{"compound": "trivalent silicon center bonded to two Si and one Ge near the boundary between nitrided SiO2 and Si0.75Ge0.25(110) biaxially strained to match silicon", "system": "within Si0.75Ge0.25, 1.0 Å from interface no. 2", "method": "TASK", "remark": "one site in one model; one charge is only metastable; the same calculation in HSE06 failed its lab check on Si and SiC", "trap energy E_T − E_V for the +1/0 transition, with respect to the Si0.75Ge0.25 valence band [eV]": -0.40}